Calculated properties

r2SCAN+U predicts that a (0 1 0)-oriented surface of orthorhombic ZnMnSiO4 (Cmcm) (outermost layer half a layer of O, subsurface Zn) has a surface energy of 0.73 J/m².
r2SCAN gives a (4 0 -1)-oriented surface of monoclinic Cu2TiS3 (C2/m) (outermost layer CuS, subsurface S) a surface energy of 0.33 J/m².
r2SCAN gives a (0001)-oriented surface of hexagonal Ho2In (P63/mmc) (outermost layer half a layer of Ho, subsurface HoIn) a surface energy of 1.23 J/m².
r2SCAN gives the (0001) surface of Ba2Mg12Sn7 (P-3) (ending in BaMg6Sn3 over Sn) a surface energy of 0.66 J/m².